Simulation summary

We ran HSE06 on monoclinic F6KRb2Sc and found that its calculated electronic band gap is 8.9 eV.
When triclinic C21H13ClO (space group P-1) is calculated with r²SCAN+rVV10, the electron mass in a direction 16° away from the perpendicular to the b–c plane is 1.7 m0, the m_e* at 14° from b is 3.0 m0 and the electron effective mass at 8° from c* is 9.9 m0.
We ran r²SCAN shifted to the HSE06 gap + spin-orbit coupling on tetragonal BrIK (space group I4/mmm) and found that its refractive index at 589 nm (E ⊥ c) is 1.69 and its RI at 589 nm (along c) is 3.19.
When Hf4NbSn3 (space group I4/mcm) is calculated with r2SCAN, the intraband plasma frequency is 2.50 eV, the square root of the mean-square Fermi velocity is 2.72 ×10⁵ m/s, the ρλ is 23.5 ×10⁻¹⁶ Ω m², the minimum unscreened plasma frequency is 1.92 eV, the plasma frequency along the direction where it is highest is 3.38 eV and the product of resistivity and electron mean free path along the most favourable axis is 14.2 ×10⁻¹⁶ Ω m².
We ran r2SCAN on orthorhombic CuH2Na5O4 (space group Pnma) and found that its electron effective mass along c is 0.76 m0, its electron effective mass m_e* along the a direction is 0.88 m0 and its electron effective mass along b is 0.98 m0.
We ran r2SCAN on monoclinic Ag3HfS8Sc3 (space group C2/m) and found that its electron effective mass along b is 0.61 m0, its effective mass m_n* for electrons 8° away from the a axis is 1.1 m0 and its electron effective mass at 8° from c* is 1.8 m0.
When Ca2PdAu3Al4 (space group P-4m2) is calculated with r2SCAN, the ρλ product along the least favorable axis is 28.6 ×10⁻¹⁶ Ω m².
When tetragonal HfRh2Y2 (space group P4/mbm) is calculated with r2SCAN, the V_zz(Y) is -6.34 ×10²¹ V/m², the electric field gradient asymmetry η at the yttrium nucleus is 0.07, the V_zz(Hf) is 24.6 ×10²¹ V/m², the electric field gradient asymmetry η at the hafnium nucleus is 0.00, the Hf quadrupolar coupling constant C_Q (absolute value) is 2005 MHz and the highest NQR transition frequency for Hf is 430 MHz.
We ran r2SCAN on cubic BaSi6 (space group Im-3m) and found that its σ_abs/V for a small spherical nanoparticle in water at λ = 400–700 nm is 6.7 μm²/μm³ and its σ_abs/V for a small spherical nanoparticle in water at λ = 700–1350 nm is 11 μm²/μm³.
We ran r²SCAN+U on orthorhombic B8CuHo2O16 (space group Pbam) and found that its energy separation between the spin-up and spin-down valence band maxima is 0.09 eV and its energy of the other spin channel's band edge above the conduction band minimum is 2.75 eV.
When rhombohedral In3MgPd3 (space group R-3m) is calculated with r2SCAN, the ε′(633 nm) is -6.3 and the imaginary part of the dielectric function at 633 nm is 6.5.
When tetragonal Al3Ca2Pt4Zn (space group P-4m2) is calculated with r2SCAN, the Ca 3d projected DOS at the Fermi level (states/eV per Ca atom) is 0.34, the Pt 5d projected DOS at the Fermi level (states/eV per Pt atom) is 0.17, the Zn 3d projected DOS at the Fermi level (states/eV per Zn atom) is 0.010 and the Al 3p projected DOS at the Fermi level (states/eV per Al atom) is 0.45.
We ran r²SCAN+rVV10 shifted to the HSE06 gap on Cs2ZnGeS4 (space group Fddd) and found that its direct absorption edge (α = 1 μm⁻¹) is 4.13 eV, its calculated absorption edge offset above E_g is 0.16 eV, its direct absorption edge (α = 10 μm⁻¹) is 5.10 eV, its absorption coefficient at 589 nm from direct transitions is 0.00 per μm and its ideal solar cell efficiency for a 0.5 μm thick absorber with direct absorption only is 0.0 %.
When tetragonal BaPdRhSn2 (space group I-4m2) is calculated with r2SCAN, the L* (CIELAB colour) is 70, the a* (CIELAB colour) is -3, the yellowness (b*) is 0.00 and the C*_ab is 3.
We ran r²SCAN+rVV10 on monoclinic CrGeNaS3 (space group P2_1/m) and found that its mean net atomic charge of Na from Bader analysis is 0.86 e, its mean net atomic charge of Cr from Bader analysis is 1.41 e, its mean net atomic charge of Ge from Bader analysis is 0.83 e and its mean net atomic charge of S from Bader analysis is -1.03 e.
When monoclinic C6Cs2FeKN6 (space group P2_1/c) is calculated with r2SCAN, the magnetisation μ_0M is 0.034 T.
We ran r2SCAN on Ca2MgN (space group R-3m) and found that its N(E_F) is 0.31 per eV per atom.
When tetragonal F5KTl4 (space group I4/m) is calculated with r²SCAN + spin-orbit coupling, the hole-band spin splitting is 0.00 meV, the spin-splitting coefficient α_VB is 0.00 eV Å, the conduction-electron spin splitting is 0.00 meV and the k-linear conduction-band spin-splitting coefficient is 0.00 eV Å.
When Ta2MnAl3 (space group P63/mmc) is calculated with r2SCAN, the avg. Bader vol. (Ta) is 18.2 Å3, the avg. Bader vol. (Mn) is 18.6 Å3 and the avg. Bader vol. (Al) is 11.4 Å3.
When orthorhombic Ba2Zn3 (space group Immm) is calculated with r2SCAN, the C11 is 71.2 GPa, the C12 is 22.9 GPa, the C13 is 8.8 GPa, the C22 is 31.0 GPa, the C23 is 18.8 GPa and the C33 is 51.7 GPa.
We ran r²SCAN shifted to the HSE06 gap on Ba2BiRuO6 (space group P63/mmc) and found that its calculated absorption edge offset above E_g is 0.24 eV, its direct absorption edge (α = 10 μm⁻¹) is 2.40 eV, its absorption coefficient at 589 nm from direct transitions is 4.3 per μm and its ideal solar cell efficiency for a 0.5 μm thick absorber with direct absorption only is 20.4 %.
When tetragonal Al3CuGa4La2 (space group P-4m2) is calculated with r2SCAN, the N(E_F) is 0.23 per eV per atom.
When Ca2MgRh2Sn3 (space group Cm) is calculated with r2SCAN, the number of 4d electrons per rhodium atom in filled states is 8.7, the normalized first moment of the occupied Rh 4d projected density of states about E_F is -2.27 eV, the number of 5s electrons per tin atom in filled states is 1.5, the normalized first moment of the occupied Sn 5s projected density of states about E_F is -7.61 eV, the number of 5p electrons per tin atom in filled states is 3.1 and the normalized first moment of the occupied Sn 5p projected density of states about E_F is -2.85 eV.
When orthorhombic Mg3Ni2Sn3 (space group Cmcm) is calculated with r2SCAN, the V_zz(Ni) is 1.21 ×10²¹ V/m², the electric field gradient asymmetry η at the nickel nucleus is 0.02, the Ni quadrupolar coupling constant C_Q (absolute value) is 4.75 MHz and the highest NQR transition frequency for Ni is 2.38 MHz.